Computed values

The (1 0 -2) surface of delta′-strontium metasilicate (outermost layer O (out of SrO), subsurface Sr (out of SrO) and Si, from the bulk band edges) was studied in HSE06, where its ionization potential equals 6.41 eV.
The (1 0 -1) surface of C12H6KN4O2S (P2_1/m) (outermost layer H, subsurface H, C, half a layer of H, C, H, C, CH and N, from the bulk band edges) was studied in HSE06, where its ionization potential equals 4.27 eV.
The (0 0 1) surface of Ca2Fe7O11 (C2/m) (outermost layer CaO, subsurface O and Fe, from the bulk band edges) was studied in r²SCAN, where its ionization potential equals 2.43 eV.
Within HSE06, the (1 1 0) surface of ZnGa2GeN4 (I-42m) (outermost layer ZnGeN2, subsurface N, from the bulk band edges) is found to have an ionization potential of 6.60 eV.